Computed values

formula, space group, case, functional, remark, result
Ti2SiAsTe2, No. 115, "freestanding sheet, 2L", HSE06+D3(BJ), doubtful, work function 4.76 eV
HgLiRbF6, No. 149, "neutral interstitial Li, 27-atom cell, μi = μi(pure element)", PET-MAD-S 1.6 (machine-learned potential), -, formation energy -6.12 eV
Pt2S3, No. 12, "Se incorporated on the S sublattice (site 3 of 3), 1 out of 18", rVV10, -, substitution energy 0.23 eV
Ba2Pd6SiAs, R-3m, "(10-10) surface, 7.7 Å film", hybrid DFT (HSE06), -, calculated smallest direct gap 0.326 eV
AlZn2Sc2, No. 127, "(100) face, film thickness 13.4 Å", SG4, doubtful: it includes the strain energy of another functional's geometry, surface energy 1.62 J/m²
Nb2Ba4O9, No. 176, -, r2SCAN+rVV10, -, formation energy -3.20 eV per atom
CrCoP2, No. 11, -, DFT-PBEsol, -, lattice constant a 5.154 Å; lattice constant b 3.068 Å; lattice constant c 5.776 Å; density 6.286 g/cm³; mean distance to the nearest neighbour 2.239 Å; β of the conventional cell 90.44 °
Ni2PtCo3, No. 141, "(001) face, film thickness 5.3 Å", SOGGA, -, density of states within about 0.2 eV of the Fermi level 1.607 states/eV per atom; spin polarisation near the Fermi level -76.57 %; largest spin moment on one atom 1.963 μB